Formula & Space group & Case & Functional & Remark & net magnetization [μB per atom] \\
\hline
manganese ruthenium gold antimonide Mn$_2$RuAuSb$_2$ & P$\bar{4}$m2 & - & DFT-PBEsol & - & 1.2 \\
copper chromium telluride CuCrTe$_2$ & R$\bar{3}$m & P = 6 GPa & DFT-HSE06 & doubtful: it relaxed to a cell whose proportions differ from the given one's by over 8% & 0.8 \\
manganese chromium telluride MnCr$_3$Te$_4$ & P$\bar{4}$2m & - & DFT (LDA) & - & 0.1 \\
CdMn2O4 & Imma & - & r²SCAN+rVV10 & - & 0.3 \\
Rh4Ni3 & Cm & - & v2-sregTM & - & 0.5 \\
Ti$_2$Fe$_2$Ir$_2$SnAl & P$\bar{4}$m2 & under uniaxial strain of -3% in the [110] direction & DFT-PBEsol & - & 0.1 \\
lithium cobalt chloride LiCoCl$_3$ & Cmc2$_1$ & - & DFT-PBEsol & - & 0.6 \\
Fe-Co compound FeCo$_7$ & Fm$\bar{3}$m & (001) in-plane biaxial strain of -1% & DFT-PBEsol & - & 1.7 \\
BaSrLaFeO$_6$ & F$\bar{4}$3m & - & DFT (LDA) & not the ground state & 0.3 \\
nickel silicide Ni$_5$Si & Pmmn & ferromagnetically ordered & AM05 & doubtful & 0.0 \\
Fe-Cu-Co-Pt compound FeCu$_2$Co$_2$Pt$_4$ & Cm & - & DFT (LDA) & - & 0.9 \\
Fe-Pd-Ni compound FePd$_2$Ni & P2/m & - & r²SCAN+SOC & - & 1.1 \\
HoCo3Cu2 intermetallic & P6/mmm, hexagonal & - & BEEF-vdW & - & 1.3 \\
Ag$_2$CoSiTe$_4$ & I$\bar{4}$2m & (001) in-plane biaxial strain of +1.6% & vdW-DF-cx & - & 0.4 \\
Co-Ni-Cu-In compound CoNi$_4$Cu$_4$In$_3$ & P3m1 & P = 3 GPa & DFT-HSE06 & - & 0.3 \\
PbMnC$_2$O$_6$ & R$\bar{3}$m & - & DFT-HSE06 & - & 0.5 \\
In-Ni compound InNi$_4$ & Immm & ferromagnetic (010) planes stacked antiferromagnetically & DFT-PBEsol & - & 0.0 \\
ytterbium iron germanide YbFe$_2$Ge$_2$ & I4/mmm & ferromagnetic (110) planes stacked antiferromagnetically & PBEsol+SOC & 4f moments left out & 0.0 \\
strontium vanadium selenide Sr$_3$V$_2$Se$_7$ & I4/mmm & P = 3 GPa & DFT-r2SCAN & - & 0.2 \\
Rh-Co compound RhCo$_7$ & Fm$\bar{3}$m & - & DFT-r2SCAN & - & 1.8 \\
cobalt nickel vanadium sulfide Co$_4$NiVS$_8$ & R3m & (0001) in-plane biaxial strain of +3% & OFR2 & - & 0.2 \\
cobalt nickel oxide CoNiO$_3$ & R$\bar{3}$ & - & optB88-vdW & - & 0.2 \\
NiCO3 & R-3c & +2% uniaxial strain along [1-100], other dimensions held & DFT-PBEsol & not the ground state & 0.4 \\
Mn-Fe-Pt compound Mn$_5$Fe$_2$Pt$_3$ & P4/mmm & with the lattice vectors of Mn$_5$Fe$_2$Ni$_3$ & DFT-HSE06 & - & 2.1 \\